At the r2SCANh level, PtSi39 (I-4) shows an energy of formation of 0.01 eV per atom.

According to r2SCAN+rVV10, CsBaAs (P4/nmm) has an energy of formation of -0.97 eV per atom.

According to r2SCAN+rVV10, BaRh2Sb2 (I4/mmm) has an energy of formation of -0.77 eV per atom.

At the DFT-r2SCAN level, YZrSi2 (P2_1/m) shows an energy of formation of -0.91 eV per atom.

At the DFT-PBEsol level, HfMoRu2P2 (P21/m) shows an energy of formation of -0.89 eV per atom.

At the DFT-r2SCAN level, Mg2Cu3Ga (R-3m) shows an energy of formation of -0.23 eV per atom.

According to DFT-r2SCAN, NbRuAs (P-62m) has an energy of formation of -0.49 eV per atom.

At the r2SCAN+rVV10 level, ScCI (C2/m) shows an energy of formation of -0.92 eV per atom.

According to DFT-PBEsol, HfNi2Si2 (I4/mmm) has an energy of formation of -0.83 eV per atom.

According to r2SCAN+rVV10, Hf2Ag (I4/mmm) has an energy of formation of -0.11 eV per atom.

According to rev-vdW-DF2, HfW2O8 (P-3m1) has an energy of formation of -2.60 eV per atom.

According to r2SCAN+rVV10, Sn2TeO7 (P-1) has an energy of formation of -1.53 eV per atom.